Compound  Symmetry  System  Theory  Remark  Result  measured
Al4CN2Se  I-42m  -  PBEsol+D3(BJ)  doubtful  hole eff. mass (directional harmonic avg.) 0.657 mₑ  -
rubidium potassium copper antimonide (Rb₃KCu₂Sb₂)  #6  -  r2SCAN meta-GGA  doubtful  hole eff. mass (directional harmonic avg.) 1.916 mₑ  -
Pb5S2SeTe2  I4mm  +3% biaxial strain in the (110) plane, other dimensions held  GGA-PBEsol  doubtful  hole eff. mass (directional harmonic avg.) 0.238 mₑ  -
potassium manganese fluoride (K₂MnF₄)  #69  on the lattice of Rb2MnF4  DFT-LDA  doubtful  hole eff. mass (directional harmonic avg.) 6.222 mₑ  -
zinc gallium aluminum sulfide (ZnGaAlS₄)  #82  -1.2% biaxial strain in the (001) plane  r2SCAN meta-GGA  doubtful  hole eff. mass (directional harmonic avg.) 0.553 mₑ  -
barium strontium tin hydride (BaSrSn₂H₁₂)  #166  -  GGA-PBEsol  -  hole eff. mass (directional harmonic avg.) 0.943 mₑ  -
In₄Ga₂Se₅S  #156  -  DFT-LDA  -  hole eff. mass (directional harmonic avg.) 0.156 mₑ  -
tin sulfide (SnS₂)  #227  +2.4% shear strain between [001] and [110]  GGA-PBEsol  -  hole eff. mass (directional harmonic avg.) 0.775 mₑ; ΔE vs. the undeformed cell 1.442 meV per atom; shearing stress (τ) 0.834 GPa  -
Al8P7As  Fmm2  -  MGGAC  -  hole eff. mass (directional harmonic avg.) 0.405 mₑ  -
Sc2TlInSe4  P2/m  -  r2SCAN meta-GGA  -  hole eff. mass (directional harmonic avg.) 0.226 mₑ  -
Ga₄Al₂P₃As₃  #6  +3.6% uniaxial strain along [100]  r2SCAN meta-GGA  -  hole eff. mass (directional harmonic avg.) 0.200 mₑ; ΔE vs. the undeformed cell 11.22 meV per atom; uniaxial stress (+ tensile, − compressive) 4.659 GPa  -
Rb₄HClBr₂  #10  -  r2SCAN-L  doubtful  hole eff. mass (directional harmonic avg.) 4.935 mₑ  -
zinc tantalum oxide (ZnTa₂O₆)  #5  -2.4% biaxial strain in the (001) plane  GGA-PBEsol  doubtful  hole eff. mass (directional harmonic avg.) 2.305 mₑ  -
SrCaSn2O6  P4/mmm  -  r2SCAN meta-GGA  doubtful  hole eff. mass (directional harmonic avg.) 1.046 mₑ  -
SrPbH₂O₂ClBr  #156  +1.6% uniaxial strain along [11-20], other dimensions held  GGA-PBEsol  -  hole eff. mass (directional harmonic avg.) 1.804 mₑ; ΔE vs. the undeformed cell 0.706 meV per atom; uniaxial stress (+ tensile, − compressive) 0.975 GPa  -
LaYO₂Te  #107  -2.4% biaxial strain in the (001) plane, other dimensions held  r2SCAN+rVV10  -  hole eff. mass (directional harmonic avg.) 0.455 mₑ; ΔE vs. the undeformed cell 17.24 meV per atom; average in-plane stress (tensile positive) -5.912 GPa  -
cadmium magnesium oxide (CdMg₄O₅)  #139  -  GGA-PBEsol  -  hole eff. mass (directional harmonic avg.) 0.628 mₑ  -
Na₃VSSe₃  #160  -  GGA-PBEsol  doubtful  hole eff. mass (directional harmonic avg.) 3.880 mₑ  -
beryllium mercury zinc telluride (Be₂Hg₂ZnTe₅)  #119  -  r2SCAN meta-GGA  -  hole eff. mass (directional harmonic avg.) 0.210 mₑ  -
NdHI₂  #160  -  rVV10+SOC  not the ground state; doubtful  hole eff. mass (directional harmonic avg.) 5.849 mₑ  -
barium calcium zirconium oxide (BaCa₅ZrO₈)  #71  -  GGA-PBEsol  doubtful  hole eff. mass (directional harmonic avg.) 0.958 mₑ  -
perovskite KYbF₃  -  -  r2SCAN+rVV10  doubtful  hole eff. mass (directional harmonic avg.) 1.209 mₑ  -
Ag2AlBiO4  P2/m  -  TASK  doubtful  hole eff. mass (directional harmonic avg.) 0.910 mₑ  -
CO₂  #60  at 0.5 GPa  rev-vdW-DF2  doubtful  hole eff. mass (directional harmonic avg.) 2.897 mₑ  -
β-tridymite SiO2  P63/mmc  +0.75% shear strain between [11-20] and [0001]  GGA-PBEsol  doubtful  hole eff. mass (directional harmonic avg.) 1.458 mₑ  -
Mg2ZnHgSSe3  Pm  at 1 GPa  GGA-PBEsol  -  hole eff. mass (directional harmonic avg.) 0.255 mₑ  -
silver aluminum telluride (AgAlTe₂)  #122  +1.5% biaxial strain in the (100) plane  r2SCAN-L  -  hole eff. mass (directional harmonic avg.) 0.344 mₑ  -
9R-ZnS  -  -  TASK  -  hole eff. mass (directional harmonic avg.) 0.494 mₑ  ZnS (phase not stated): hole mass 0.57 m_e (weighted average)
Ba₂TiO₃F₂  #129  -  r2SCAN meta-GGA  -  hole eff. mass (directional harmonic avg.) 1.568 mₑ  -
magnesium zinc oxide (Mg₄Zn₃O₇)  #166  -3% biaxial strain in the (0001) plane, other dimensions held  GGA-PBEsol  -  hole eff. mass (directional harmonic avg.) 1.158 mₑ; ΔE vs. the undeformed cell 24.64 meV per atom; average in-plane stress (tensile positive) -14.40 GPa  -
AgSO₃  #11  -  EV93  -  hole eff. mass (directional harmonic avg.) 1.388 mₑ  -
C₅FeSe₅  #15  -  r2SCAN meta-GGA  -  hole eff. mass (directional harmonic avg.) 1.186 mₑ  -